DFT results

Calculations on the (010) surface of Si2N2O in Cmc21 (11.0 Å film) with RPBE yield an electron affinity (EA) of 3.15 eV.
With DFT (PBEsol), we obtain for YNbO₄(0 0 1) in P2/c (film thickness 5.3 Å) an electron affinity (EA) of 3.15 eV.
Calculations on BaAg₂SnS₄(0 1 0) in I222 (film thickness 10.7 Å) with r2SCAN meta-GGA yield an electron affinity (EA) of 3.99 eV.
Calculations on a sheet of In2SeS in P3m1 (1 layer) with PBE+D3(BJ) (remark: doubtful) yield an electron affinity (EA) of 4.36 eV.